Computed values

1. Pb3Sc4O9 (R3): HSE06 calculated minimum direct band gap 3.384 eV, directionally averaged hole effective mass (harmonic mean) 1.171 mₑ
2. CdZnTe2 (P-4m2), +1% uniaxial deformation along [110]: HSE06 calculated minimum direct band gap 1.719 eV, median ħω of optical transitions 5.249 eV, E_strain 0.291 meV per atom, longitudinal stress in uniaxial tension (+) or compression (−) 0.336 GPa
3. CaC2N2S2 (C2/c): HSE06 calculated minimum direct band gap 4.823 eV
4. KNCO (R3m): GW (G₀W₀@PBE) calculated minimum direct band gap 7.787 eV
5. Ba2Bi2O5 (P2_1/c): PBEsol calculated minimum direct band gap 1.980 eV
6. Cs2InH5 (P4/mmm), +1% uniaxial deformation along [110]: HSE06 calculated minimum direct band gap 2.910 eV, directionally averaged hole effective mass (harmonic mean) 0.795 mₑ, E_strain 0.068 meV per atom, longitudinal stress in uniaxial tension (+) or compression (−) 0.150 GPa
7. CH4N2O (Pnma): r²SCAN+D3(BJ) calculated minimum direct band gap 5.812 eV
8. CSe2 (Cmce): HSE06+D3 calculated minimum direct band gap 3.278 eV, directionally averaged hole effective mass (harmonic mean) 1.028 mₑ